Compound & Symmetry & Case & Theory & Result \\
\hline
La2Pd2SnAs & P-6m2 & at 2 GPa & DFT-HSE06 & lowest optical phonon at the zone centre (negative if imaginary) 13.67 cm⁻¹ \\
Cu3O & P6322 & on the lattice of Cu3N & DFT-PBEsol & lowest optical phonon at the zone centre (negative if imaginary) 61.44 cm⁻¹ \\
Pb2CdSSe2 & Imm2 & - & DFT-PBEsol & lowest optical phonon at the zone centre (negative if imaginary) 12.88 cm⁻¹ \\
Lu$_{2}$S$_{2}$Te & Immm & - & DFT-PBEsol & lowest optical phonon at the zone centre (negative if imaginary) 34.36 cm⁻¹; mean electronic relative permittivity 7.776; long-wavelength refractive index (mean over directions) 2.788 \\